a free-standing (111) film of 5 cation layers cut from non-polar orthorhombic (Pbcn) Hf0.5Zr0.5O2, indexed on a 4.9 × 5.7 × 5.2 Å cell, Hf and Zr in alternate planes, with 2 × (O replaced by 2 F) on each face per 48 Å² cell; r2SCAN+rVV10 (remark: not checked against measurements); mean bond length of F bound to 1 cation (at the face with the higher vacuum level): 1.90 Å; mean Bader charge of F bound to 1 cation (at the face with the higher vacuum level): -0.68 e; mean bond length of F bound to 2 cations (at the face with the higher vacuum level): 2.12 Å; mean Bader charge of F bound to 2 cations (at the face with the higher vacuum level): -0.76 e; mean bond length of O bound to 2 cations (at the face with the higher vacuum level): 1.97 Å; mean Bader charge of O bound to 2 cations (at the face with the higher vacuum level): -1.25 e